Calculated properties

Task: estimate the r2SCAN meta-GGA result for tetragonal FeCo<sub>3</sub>Al<sub>2</sub> intermetallic (space group P4/mmm, tetragonal).
Answer: mean density of states in a window of roughly ±0.4 eV centred on E<sub>F</sub> 0.278 states/eV per atom, spin polarization near the Fermi level 17.20 % and max. atomic spin moment m<sub>s</sub> 3.042 Bohr magnetons

Q: What does SOGGA give for CdZn3S2Se2 (space group Cm)?
A: The CBM effective mass is 0.11 mₑ.